Calculated properties

| crystal | space group | method | result |
|---|---|---|---|
| WMoTe2Se2 | P-6m2 | r2SCAN+rVV10 | gap slope with pressure 35.8 meV/GPa; computed gap slope with log volume -1.31 eV; computed least direct gap slope with log volume -1.31 eV; hydrostatic bulk modulus 36.6 GPa |
| C3H7ClFN | P21/c | r2SCAN+rVV10 | gap slope with pressure 96.6 meV/GPa; computed gap slope with log volume -1.48 eV; computed least direct gap slope with log volume -2.48 eV; hydrostatic bulk modulus 15.3 GPa |
| NaBa3BiO6 (sodium barium bismuth oxide) | R-3c | r²SCAN | gap slope with pressure 55.7 meV/GPa; computed gap slope with log volume -4.58 eV; computed least direct gap slope with log volume -4.61 eV; hydrostatic bulk modulus 82.1 GPa |
| TaP2O7 | P21 | r²SCAN | gap slope with pressure 37.4 meV/GPa; computed gap slope with log volume -1.83 eV; computed least direct gap slope with log volume -1.83 eV; log moment slope with log volume -0.02; hydrostatic bulk modulus 49.1 GPa |
| K4HgAs2 | R-3m | r2SCAN+rVV10 | gap slope with pressure 120 meV/GPa; computed gap slope with log volume -2.09 eV; computed least direct gap slope with log volume -2.28 eV; hydrostatic bulk modulus 17.5 GPa |
| BaCaMn2O5 (barium calcium manganese oxide) | P4/mmm | r2SCAN+U | gap slope with pressure 3.0 meV/GPa; computed gap slope with log volume -0.40 eV; log moment slope with log volume 0.31; hydrostatic bulk modulus 130 GPa |
| Cu2CdSiSeS3 | Cm | r²SCAN | gap slope with pressure 56.8 meV/GPa; computed gap slope with log volume -4.40 eV; computed least direct gap slope with log volume -4.40 eV; hydrostatic bulk modulus 77.4 GPa |
| BaLaBiO4 (barium lanthanum bismuth oxide) | Imma | r²SCAN | gap slope with pressure 7.8 meV/GPa; computed gap slope with log volume -0.74 eV; computed least direct gap slope with log volume -1.60 eV; hydrostatic bulk modulus 94.6 GPa |